* WSi2 (I4/mmm), C11b-type, [001] compression, transverse and shear stresses relaxed: r²SCAN (remark: past the first instability in r2SCAN) shortest Si-Si distance (among the unstrained crystal's neighbours, at the highest stress) 1.75 Å, longest Si-Si distance (among the unstrained crystal's neighbours, at the highest stress) 2.70 Å, shortest W-Si distance (among the unstrained crystal's neighbours, at the highest stress) 1.86 Å, longest W-Si distance (among the unstrained crystal's neighbours, at the highest stress) 2.66 Å
* gaseous SMe2: PBE0-D3(BJ) dipole moment 1.60 D, HOMO energy -6.26 eV, calculated HOMO-LUMO gap 6.09 eV, zero-point energy 198.8 kJ/mol, standard entropy at 298 K 283 J/(mol K), harmonic wavenumber of the strongest infrared band 3046 cm-1
* amorphous InGaZnO4 with 6.9 OH groups/nm², surface Ga atom (bonded to 4 O, and to N of the adsorbate; 1.0 Å below the adsorbate-free surface's top heavy atom) beside the adsorbed product of the step O-H* + Hf(NMe2)4 → O-Hf(NMe2)3* + HNMe2, 0.86 nm⁻² coverage: PBEsol ΔSCF on r2SCAN+rVV10 geometries (remark: its lab check passed, but had no case like this; one small patch, and a learned potential made the glass; the surface is metastable, as it has a lower form; the product may have lower forms) core-level Ga 2p3/2 binding-energy shift (relative to the substrate's own line) 0.15 eV
* bare W(110), reaction HfCp(NMe2)3 → C11H22HfN3* + H* (by C-H scission; HfCp(NMe2)3 = (cyclopentadienyl)tris(dimethylamido)hafnium) at a full inhibitor layer of 1,2,4-triazole (bound by triazole → C2H3N3*; 2.7 per nm²), 1.48 nm² cell: rev-vdW-DF2//r2SCAN+rVV10 (remark: not checked against measurements) transition-state energy (relative to the separated reactants) -0.20 eV, activation barrier (from the adsorbed state) 0.88 eV, shift of the transition-state energy by the inhibitor (inhibited less uninhibited surface, each at its best site) 2.47 eV
* hydroxylated wz-ZnO(0001) with 5.6 bridging OH per nm², reaction O-H* + ZrCp(NMe2)3 → O-Zr(C5H5)(NMe2)2* + HNMe2 (first ligand exchange), slab model with a 1.08 nm² lateral cell: RPBE//r2SCAN+rVV10 (remark: r2SCAN+rVV10 missed its lab check on barriers; other bonds change too; the polar slab has an unscreened field) activation barrier (from the adsorbed state) 0.39 eV, transition-state energy (relative to the separated reactants) 0.84 eV, reverse barrier (from the adsorbed products) 0.34 eV, overall barrier (largest rise from any state to a later one, desorption included) 0.84 eV
* La-doped zinc-blende Al0.83Sc0.17N (8.33% of cations replaced), fully relaxed, single Al36Sc8La4N48 SQS: GGA-PBEsol (remark: not checked against measurements) lattice constant a 4.546 Å
* the gas-phase dissociative ionization e⁻ + Hguan → (CH3)2CHNHC(N(CH3)2)NC(CH3)2 + H⁺ + 2 e⁻, parent molecule: N,N'-diisopropyl-N'',N''-dimethylguanidine: r2SCAN-D4//ωB97X-D3(BJ) thermochemical threshold energy at 0 K 17.07 eV
* gaseous HfBr(NMe2)2, name: bromobis(dimethylamido)hafnium: ωB97X-D3(BJ) Hirshfeld charge on the Hf atom 0.50 e, Hirshfeld charge on the Br atom -0.26 e, Hirshfeld charge on each dimethylamido ligand -0.12 e, Hirshfeld spin population on the Hf atom 0.93, Hirshfeld spin population on the Br atom 0.03, Hirshfeld spin population on each dimethylamido ligand 0.02
* Mo(CH2CCH2)* → Mo* + CH2CCH2* on the Mo(321) surface: harmonic transition-state theory on RPBE//rev-vdW-DF2 log10 of the forward rate constant in s⁻¹ (200 °C) 4.8, log10 of the forward rate constant in s⁻¹ (300 °C) 6.1, log10 of the forward rate constant in s⁻¹ (400 °C) 7.1, log10 of the backward rate constant in s⁻¹ (300 °C, per site at unit coverages) 7.3
* hydrogen interstitial defect in a-In-Ga-O, In/Ga = 2/1, -1 charge state, H–In bond lengths 1.79 Å and 1.80 Å, shortest H···O distance 2.39 Å: r²SCAN (remark: a learned potential made the glass; this method's wavenumbers just missed their lab check) highest harmonic wavenumber of H 1946 cm-1, Bader charge of H -0.42 e
* monoclinic HfO2 (P21/c), interstitial P: r²SCAN Bader charge of the P atom (defect charge +5) 3.76 e, Bader charge of the P atom (defect charge +3) 2.44 e, Bader charge of the P atom (defect charge +1) 0.94 e, Bader charge of the P atom (defect charge -1) -0.28 e, Bader charge of the P atom (defect charge -3) -1.33 e
* H solute atom at the Σ3 (111) symmetric tilt grain boundary about [1-10] in fcc Ir, 1 solute atom per 0.77 nm²: r²SCAN (remark: only its sign was checked against measurements) Rice-Wang change in the work of separation per solute atom (negative if embrittling) (solute left where the cleavage finds it) -1.51 eV, change in the work of separation per area (solute left where the cleavage finds it) -0.31 J/m²
* substitutional Mn on Al sites at the Σ3 (112)[1-10] STGB in CsCl-structured RuAl, 2.29 solutes per nm² of boundary: r²SCAN shortest Mn-Ru distance 2.55 Å, shortest Mn-Al distance 2.99 Å, Bader charge of the Mn solute 0.68 e, expansion normal to the boundary, relative to the clean one 0.01 Å
* amorphous-phase Si4O5N2, one NH3 molecule, bottleneck of one cell, d(center–nearest atom) = 2.31 Å in the unperturbed host, guest–host d_min = 1.96 Å for H···O: r2SCAN on r2SCAN+rVV10 geometries (remark: not checked against measurements; a learned potential made the glass; one of the path's saddles is unconfirmed, so the barrier may be too low) barrier to permeation (highest point of the easiest path through the glass, relative to the free gas) 0.55 eV, barrier to diffusion (highest point of the easiest path through the glass, relative to the lowest site) 1.48 eV
* amorphous-phase Al2SiO5, reaction Si-O + HF → Si-F + H-O of one molecule with one Si-O bond, attack at the Si of one SiO4 unit, 1.63 Å bond taken as typical, leaving O shared by 2 Si with a bridging angle of 170°: r2SCAN on r2SCAN+rVV10 geometries (remark: barely checked against measurements; a learned potential made the glass; other bonds change too; probably about 0.2 eV too low, to judge by coupled cluster on molecules; the search is unsure in glasses with a metal; the highest of 2 saddles) transition-state energy (relative to the free gas and the empty glass) 1.04 eV
* elementary step Ti(NH3)Cl4* → Ti(NH3)Cl3* + Cl* at the N/Ti-terminated (100) surface of TiN: r2SCAN+rVV10//rev-vdW-DF2 (remark: this method puts whole depositions too far uphill) reaction energy (each species adsorbed separately) 0.80 eV
* P42/nmc tetragonal ZrO2 containing 6.25% titanium on the metal sites, epitaxial constraint: polar phase (001), biaxial strain -1%, orientation of lowest energy for this phase, 1 SQS, Zr30Ti2O64: GGA-PBEsol (remark: the same calculation in r2SCAN+rVV10 missed its lab check) energy relative to the polar Pca21 film 19.9 meV per formula unit
* (10-10) slab in vacuum with 6 cation layers cleaved from bulk wurtzite AlN (space group P6_3mc), 2×1 lateral supercell (A = 31 Å²), top and bottom surfaces each carrying 1 NH3: one-shot HSE06 on r2SCAN+rVV10 orbitals and geometries (remark: not checked against measurements; sensitive to the arrangement of H) change in ionisation energy from the bare film (from the bulk band edge, mean of both faces) -1.74 eV
* amorphous SiO2 with 4.1 OH/nm², reaction Ru(chd)(CO)3 → Ru(chd)(CO)2* + CO (Ru(chd)(CO)3 = tricarbonyl(1,3-cyclohexadiene)ruthenium) at a full inhibitor layer of bis(dimethylamino)dimethylsilane (bound by SiMe2(NMe2)2 + H* → SiC4H12N* + C2H7N; 2.1 per nm²), less one molecule per cell,, 1.45 nm² of surface per supercell: r2SCAN+rVV10 (remark: one patch of a glass that a learned potential made; the reference layer relaxed to a lower form; the slab has a lower form) reacting Ru-O distance at the transition state 3.10 Å, reacting Ru-C distance at the transition state 3.37 Å
* tetragonal (P42/nmc) ZrO2 with La on 6.25% of the cation sites, compensating vacancies on 1.56% of the O sites and uncompensated vacancies on 1.56% of the O sites, stress-free, one quasi-random Zr30La2O62 cell: HSE06 on r2SCAN+rVV10 geometries (remark: not checked against measurements) highest filled level relative to the polar Pca21 phase's (aligned at the anions) -0.51 eV, lowest empty level relative to the polar Pca21 phase's (aligned at the anions) 0.54 eV
* the gas-phase reaction SiI2(CH3)2 → SiI2CH2 + CH4: rev-vdW-DF2//PBE0-D3(BJ) (remark: the same calculation in ωB97M-V missed its lab check on main-group barriers) activation enthalpy at 298 K (one step) 347.2 kJ/mol
* isolated system of one neutral technetium atom and one neutral gold atom, minimum-energy electronic state among those found: scalar-relativistic r2SCAN highest occupied orbital energy (0.9 Å apart) -3.50 eV, highest occupied orbital energy (1 Å apart) -3.99 eV, highest occupied orbital energy (1.1 Å apart) -4.08 eV, highest occupied orbital energy (1.2 Å apart) -3.90 eV, highest occupied orbital energy (1.3 Å apart) -4.17 eV, highest occupied orbital energy (1.4 Å apart) -4.01 eV
* Cl on O's site in amorphous In-Ga-Zn oxide (In:Ga:Zn = 1:2:1), at an O site originally bonded to Zn at 1.99 Å, In at 2.16 Å, Ga at 2.18 Å, In at 2.23 Å: HSE06 (relaxed in HSE06) (remark: a learned potential made the glass; not checked against measurements; one site in one model) reaction energy of filling the O vacancy (negative if favourable) (from ½Cl2, charge 0 when empty and +1 when filled, Fermi level at the conduction band minimum) -1.52 eV, reaction energy of filling the O vacancy (negative if favourable) (from ½Cl2, charge +2 when empty and +1 when filled, Fermi level at the conduction band minimum) -2.36 eV
* gas-phase dissociative electron attachment e⁻ + CuCp(PH3) → CuCp⁻ + PH3: ωB97M-V//ωB97X-D3(BJ) (remark: not checked against measurements; a structure keeps a stray imaginary mode) thermochemical threshold energy at 0 K 0.93 eV
* reactant complex of the gas-phase reaction Si(CH3)3(N(CH3)2) + SiF(OH)(OSiH3)2 → Si(CH3)3(OSiF(OSiH3)2) + HN(CH3)2, singlet; second reactant: a molecular model of a silanol beside a fluoride; surface modeled: silica: ωB97M-V//ωB97X-D3(BJ) (remark: not checked against measurements) enthalpy at 298 K relative to the separated reactants -49.9 kJ/mol
* Al(CH3CH(CH2)CH3)2(CH3) adsorbed on Al-terminated Al3Ta(110): rev-vdW-DF2 (remark: this method missed its lab check on binding energies; a bond is so stretched that an adsorbate may be little more than its pieces) harmonic free energy of adsorption at 10 Pa (200 °C) 0.04 eV, harmonic free energy of adsorption at 10 Pa (300 °C) 0.36 eV, harmonic free energy of adsorption at 10 Pa (400 °C) 0.67 eV
* LuZn12 (I4/mmm), at the r2SCAN equilibrium geometry: LAK mean Fermi velocity 11.3 ×10⁵ m/s
* reaction Mo((CH3)3CN)2(N(CH3)2)2(NH)* → Mo((CH3)3CN)2(N(CH3)2)2* + NH* on Mo/N-terminated β-Mo2N(001): rev-vdW-DF2 Mo-N distance in the transition state (breaking bond) 3.08 Å, magnitude of the transition state's imaginary frequency (rigid slab) 67 cm-1, net Bader charge on the adsorbate in the transition state -1.47 e, zero-point correction to the forward barrier -0.05 eV
* porous organosilicate glass (SiCOH) with two methyl groups to three Si (modelled as Si27C18O45H54), reaction Si-CH3 + H2O → Si-OH + CH4 of one molecule with one Si-CH3 bond, at one 1.84 Å bond picked as typical, with the attacked Si bonded to 3 O and 1 C, and the leaving C to 3 H and 1 Si at angles of 110°, 111° and 111° to the bond: r2SCAN+rVV10 (remark: not checked against measurements; the glass is a bond-switching model) energy of the molecule beside the bond before it reacts (relative to the free gas and the empty glass) -0.48 eV
* adsorbate-free Rh (111) facet, Cl atom (in Cl2Si; bonded to Si; one of 2 alike) of reacted Si2Cl6 (split into 2 × Cl2Si (on Rh) and 2 × Cl (on Rh)), 1.01 nm⁻² coverage: RPBE ΔSCF on r2SCAN+rVV10 geometries (remark: its lab check passed, but had no case like this; other products may be lower) core-level Cl 2p3/2 binding energy (from the Fermi level, calibrated to one measured line) 198.90 eV
* CH3Cl(ads) on CoSi2(111) with Si termination: optB88-vdW//rev-vdW-DF2 (remark: the same calculation in rev-vdW-DF2 missed its lab check) adsorption energy (negative if bound) -0.33 eV, formation energy (against CH4(g), HCl(g) and H2(g)) 0.49 eV
* aqueous [MoCl5(H2O)]⁻, octahedral, triplet: ωB97M-V/SMD//B3LYP-D4 with no outer waters HOMO energy -8.980 eV, LUMO energy (may be a diffuse state) -2.028 eV, continuum solvation energy -226.5 kJ/mol, dipole moment (about the center of mass) 8.67 D